Simulation summary

Task: estimate the DD-PBE0 on HSE06 geometries result for Re replacing Ga (Re_{Ga}) in IGZO (InGaZnO4) (No. 10) (Ga and Zn ordered in rows, charge +3, spin 1/2, about Cs symmetry, nucleus: In with 6 O at 2.14 to 2.38 Å, 3.74 Å from the atom with the most spin) (remark: the isotropic part lacks core polarization).
Answer: ¹¹⁵In isotropic hyperfine constant 19.7 MHz and axial hyperfine parameter b for indium-115 (with A∥ = a + 2b) 4.03 MHz